First-principles data

According to r2SCAN+rVV10, HfSn2S6 in P-3m1 has a formation enthalpy of -0.9 eV/atom.

According to LDA, Na5C2H3Cl5 in P2/m has a formation enthalpy of -1.4 eV/atom.